Calculated properties

reconstructed, initially unterminated m-HfO₂(001) with S substituting for O (8.5 per nm²), recoil ejection of Hf from the surface, surface-normal outward recoil, Hf with 2 Hf-O / 4 Hf-S bonds to the surface, 1.38 Å below the topmost atom, lateral cell 1.06 nm², 0 K by r²SCAN molecular dynamics (remark: not checked against measurements) => estimated outward kinetic energy Ek retained by HfS₂ after ejection by a recoil of 16.62 eV 2.34 eV, estimated outward kinetic energy Ek retained by HfS₂ after ejection by a recoil of 25.53 eV 9.33 eV